amorphous As–Te–Se (50 at.% As, 13 at.% Te and 37 at.% Se) | r²SCAN with HSE06's shift (remark: a learned potential made the glass) | index of refraction at 1550 nm 3.312
amorphous Sb27Si12Se61 | r²SCAN with HSE06's shift (remark: a learned potential made the glass) | index of refraction at 1550 nm 2.837
amorphous As22Ge12Te66 | r²SCAN with HSE06's shift (remark: a learned potential made the glass) | index of refraction at 1550 nm 4.324
amorphous Si–Se (43 at.% Si and 57 at.% Se) | r²SCAN with HSE06's shift (remark: a learned potential made the glass) | index of refraction at 1550 nm 2.308
amorphous As–Se–S (39 at.% As, 55 at.% Se and 6 at.% S) | r²SCAN with HSE06's shift (remark: a learned potential made the glass) | index of refraction at 1550 nm 2.835
amorphous Ge–S (28 at.% Ge and 72 at.% S) | r²SCAN with HSE06's shift (remark: a learned potential made the glass) | index of refraction at 1550 nm 2.013
amorphous Si–Sb–Te–Se (10 at.% Si, 14 at.% Sb, 61 at.% Te and 15 at.% Se) | r²SCAN with HSE06's shift (remark: a learned potential made the glass) | index of refraction at 1550 nm 4.212
amorphous As–Te–Se–S (20 at.% As, 60 at.% Te, 7 at.% Se and 13 at.% S) | r²SCAN with HSE06's shift (remark: a learned potential made the glass) | index of refraction at 1550 nm 4.333
amorphous Si–Te (13 at.% Si and 87 at.% Te) | r²SCAN with HSE06's shift (remark: a learned potential made the glass) | index of refraction at 1550 nm 4.371
amorphous As–Te–Se (28 at.% As, 15 at.% Te and 57 at.% Se) | r²SCAN with HSE06's shift (remark: a learned potential made the glass) | index of refraction at 1550 nm 3.092
amorphous Ge–Te–Se–S (32 at.% Ge, 24 at.% Te, 25 at.% Se and 19 at.% S) | r²SCAN with HSE06's shift (remark: a learned potential made the glass) | index of refraction at 1550 nm 2.886
amorphous Ge–Sb–Te–Se (29 at.% Ge, 27 at.% Sb, 24 at.% Te and 20 at.% Se) | r²SCAN with HSE06's shift (remark: a learned potential made the glass) | index of refraction at 1550 nm 4.633
amorphous As–Sb–S (29 at.% As, 33 at.% Sb and 38 at.% S) | r²SCAN with HSE06's shift (remark: a learned potential made the glass) | index of refraction at 1550 nm 3.387
amorphous Ge–Sb–Te–Se (24 at.% Ge, 28 at.% Sb, 23 at.% Te and 25 at.% Se) | r²SCAN with HSE06's shift (remark: a learned potential made the glass) | index of refraction at 1550 nm 4.458
amorphous Ge–As–Se (5 at.% Ge, 36 at.% As and 59 at.% Se) | r²SCAN with HSE06's shift (remark: a learned potential made the glass) | index of refraction at 1550 nm 2.739
amorphous Sb–Te–Se (22 at.% Sb, 59 at.% Te and 19 at.% Se) | r²SCAN with HSE06's shift (remark: a learned potential made the glass) | index of refraction at 1550 nm 4.644
amorphous Ge–Sb–Se (26 at.% Ge, 30 at.% Sb and 44 at.% Se) | r²SCAN with HSE06's shift (remark: a learned potential made the glass) | index of refraction at 1550 nm 4.108
amorphous Ga–Ge–Se–S (23 at.% Ga, 10 at.% Ge, 54 at.% Se and 13 at.% S) | r²SCAN with HSE06's shift (remark: a learned potential made the glass) | index of refraction at 1550 nm 2.487
amorphous As34Ge29Te37 | r²SCAN with HSE06's shift (remark: a learned potential made the glass) | index of refraction at 1550 nm 4.273
amorphous In–Sn–Se (19 at.% In, 11 at.% Sn and 70 at.% Se) | r²SCAN with HSE06's shift (remark: a learned potential made the glass) | index of refraction at 1550 nm 2.978
amorphous Ge–As–Se–S (11 at.% Ge, 18 at.% As, 29 at.% Se and 42 at.% S) | r²SCAN with HSE06's shift (remark: a learned potential made the glass) | index of refraction at 1550 nm 2.358
amorphous Si–Te (27 at.% Si and 73 at.% Te) | r²SCAN with HSE06's shift (remark: a learned potential made the glass) | index of refraction at 1550 nm 3.111
amorphous Ge–Sb–Te–Se (31 at.% Ge, 23 at.% Sb, 24 at.% Te and 22 at.% Se) | r²SCAN with HSE06's shift (remark: a learned potential made the glass) | index of refraction at 1550 nm 4.515
amorphous Sb5Se90Te5 | r²SCAN with HSE06's shift (remark: a learned potential made the glass) | index of refraction at 1550 nm 2.922